Calculated properties

Task: estimate the RPBE//rev-vdW-DF2 result for Al(acac)(CH3)2* → Al(CH3)2* + acac* on Cu(111) (acac: acetylacetonate) (remark: DFT didn't follow the whole path).
Answer: ETS − E(gas-phase reactant) 2.44 eV

Task: estimate the rev-vdW-DF2 result for the loss of one H atom from adsorbed (CH3)3CNH2 to the Ir(111) surface, leaving CH3C(CH2)(CH3)NH2* and H*, at a chlorine precoverage of 6.8 atoms per nm² (cell cross-section 1.03 nm^2) (remark: this method missed its lab check on clean surfaces' barriers; any barrier to entering the layer is left out).
Answer: ETS − E(gas-phase reactant) -0.78 eV